Valence-band holes in TiS5 [#63] was studied in HSE06 with spin–orbit coupling, where its Seebeck coefficient at 900 K (doping 1e+18 per cm³) equals -17 μV/K, its Seebeck coefficient at 900 K (doping 1e+19 per cm³) equals 6 μV/K and its Seebeck coefficient at 900 K (doping 1e+20 per cm³) equals 77 μV/K.
InPSe3S [#1] was studied in r2SCAN+rVV10, where its mean on site force constant (In) equals 137 N/m, its mean on site force constant (P) equals 306 N/m, its mean on site force constant (Se) equals 129 N/m and its mean on site force constant (S) equals 147 N/m.
RuScSbO6 [#102] was studied in r2SCAN and HSE06, where its elastic constant (C11) equals 271 GPa, its elastic constant (C12) equals 188 GPa, its elastic constant (C13) equals 163 GPa, its elastic constant (C33) equals 417 GPa, its elastic constant (C44) equals 105 GPa and its elastic constant (C66) equals 210 GPa.
CuC3NH4I [#2] was studied in r2SCAN+rVV10 and r2SCAN, where its electron Frohlich coupling equals 2.44, its electron polaron binding equals 43 meV, its hole Frohlich coupling equals 1.74, its hole polaron binding equals 31 meV, its hole polaron mass equals 3.7 m_e and its mean longitudinal polar phonon equals 17 meV.
rock-salt MgSe [Fm-3m] (at 300 K) was studied in r2SCAN, where its median free path (heat carriers) equals 85 nm, its median speed (heat carriers) equals 3.2 km/s and its median lifetime (heat carriers) equals 25 ps.
K3NaFe2O8 [P-3m1] was studied in r2SCAN+U and HSE06, where its electronic permittivity equals 2.83, its refractive index equals 1.68, its birefringence equals 0.006, its reflectance below the gap equals 0.065, its electronic polarisability equals 19.5 Å³ per formula unit and its highest polar longitudinal frequency equals 966 cm-1.
The inner-shell 3d5/2 electrons of Se atoms in 1T-hafnium(IV) selenide [#164] was studied in HSE06, where its binding energy from the valence band top equals 52.60 eV.
Valence-band holes in Ga3InSb4 [#215] was studied in r2SCAN with spin–orbit coupling (remark: The undoped crystal's own electrons and holes change the coefficient by 10 μV/K or more up to 10¹⁹ per cm³ at 300 K, up to 10¹⁹ at 600 K and up to 10¹⁹ at 900 K, and the second set's often at heavier doping and lower temperature too. Those values, of which some even have their sign reversed, hang on the gap, and on giving electrons and holes the same relaxation time. r2SCAN can close a real gap), where its highest power factor over relaxation time (300 K) equals 3.8 ×10¹⁰ W/(m K² s), its highest power factor over relaxation time (600 K) equals 14 ×10¹⁰ W/(m K² s) and its highest power factor over relaxation time (900 K) equals 31 ×10¹⁰ W/(m K² s).
FeNiSe4 [#14] (300 K) was studied in r2SCAN, where its median free path (heat carriers) equals 30 nm, its median speed (heat carriers) equals 2.6 km/s and its median lifetime (heat carriers) equals 12 ps.
Within r2SCAN, Sc3Ge7 [#65] is found to have a plasma energy of 4.7 eV, a root mean square Fermi speed of 0.70 ×10⁶ m/s, a states of both spins at Fermi level of 0.31 per eV per atom, an electron phonon coupling lambda of 0.52, a transport electron phonon coupling of 0.54 and a phonon energy below which half of the transport coupling lies of 16 meV.
Within r2SCAN+rVV10, CuLaSe2 [#14] is found to have a mean phonon frequency of 125 cm-1, a Debye temperature of the mean phonon frequency of 239 K, a widest phonon gap of 0 cm-1, a zero point energy of 23.2 meV/atom and an isochoric specific heat at 298 K of 0.267 J/(g K).
Within r2SCAN+U, FeZnSi2O6 [#15] (300 K) is found to have a median free path (heat carriers) of 29 nm, a median speed (heat carriers) of 3.2 km/s and a median lifetime (heat carriers) of 8.1 ps.
CsK2Yb(PO4)2 [P-3m1] was studied in r2SCAN, where its isochoric specific heat at 298 K equals 0.446 J/(g K).
Y2Be2GeO7 [P-421m] was studied in r2SCAN, where its nearest neighbours (Be–O) equals 1.56 Å, its nearest neighbours (Ge–O) equals 1.74 Å and its nearest neighbours (Y–O) equals 2.25 Å.
Mg2SeS [#166] was studied in r2SCAN, where its highest mode slope equals 4.5 cm-1/GPa, its highest mode Gruneisen parameter equals 0.93, its least Gruneisen parameter of modes from 50 cm-1 equals 0.93 and its bulk modulus equals 72 GPa.
copper selenophosphate [#121] was studied in HSE06 with spin–orbit coupling, where its undoped Seebeck coefficient (600 K) equals -129 μV/K and its undoped Seebeck coefficient (900 K) equals -46 μV/K.
AuRbBr2Cl2 [#15] was studied in r2SCAN+rVV10 (remark: without LO-TO splitting), where its top optical phonon equals 348 cm-1.
Within HSE06 with spin–orbit coupling, electrons in LaGaTeO6 [P-31c] is found to have a highest power factor over relaxation time (300 K) of 2.8 ×10¹⁰ W/(m K² s), a highest power factor over relaxation time (600 K) of 8.3 ×10¹⁰ W/(m K² s) and a highest power factor over relaxation time (900 K) of 14 ×10¹⁰ W/(m K² s).
Ag2CuPS4 [I-4] was studied in r2SCAN, where its elastic constant (C11) equals 89.6 GPa, its elastic constant (C12) equals 63.5 GPa, its elastic constant (C13) equals 59.3 GPa, its elastic constant (C33) equals 77.1 GPa, its elastic constant (C44) equals 8.7 GPa and its elastic constant (C66) equals 24.3 GPa.
Within r2SCAN with spin–orbit coupling, conduction electrons in lithium nitridotungstate [#137] is found to have a Seebeck coefficient at 600 K (doping 1e+18 per cm³) of -742 μV/K, a Seebeck coefficient at 600 K (doping 1e+19 per cm³) of -544 μV/K, a Seebeck coefficient at 600 K (doping 1e+20 per cm³) of -348 μV/K and a Seebeck coefficient at 600 K (doping 1e+21 per cm³) of -169 μV/K.
CaLaON [P4/mmm] was studied in r2SCAN, where its highest polar longitudinal frequency equals 528 cm-1.
Within r2SCAN+U and HSE06, Fe2Ba3O6 [#139] is found to have an electronic permittivity of 4.41, an ionic permittivity of 14.7, a refractive index of 2.10, a birefringence of 0.137, a reflectance below the gap of 0.126 and an electronic polarisability of 21.9 Å³ per formula unit.
Th2B2C3 [Pnnm] was studied in r2SCAN with spin–orbit coupling (remark: The undoped crystal's own electrons and holes change the coefficient by 10 μV/K or more up to 10²¹ per cm³ at 300 K, up to 10²¹ at 600 K and up to 10²¹ at 900 K, and the second set's often at heavier doping and lower temperature too. Those values, of which some even have their sign reversed, hang on the overlap, and on giving electrons and holes the same relaxation time. r2SCAN can close a real gap. HSE06 gives these bands no gap), where its undoped Seebeck coefficient (300 K) equals -18 μV/K, its undoped Seebeck coefficient (600 K) equals -28 μV/K and its undoped Seebeck coefficient (900 K) equals -33 μV/K.
Within r2SCAN, potassium metaantimonate [#227] is found to have a rms displacement along one axis at 0 K (K) of 0.066 Å, a rms displacement along one axis at 0 K (Sb) of 0.028 Å and a rms displacement along one axis at 0 K (O) of 0.055 Å.